[DFT-HSE06] CoSnCl4F2 (P-1) (remark: doubtful: it includes the strain energy of another functional's geometry): formation energy referenced to the R-3 phases of CoSnF6 and CoSnCl6 = 27.66 meV atom⁻¹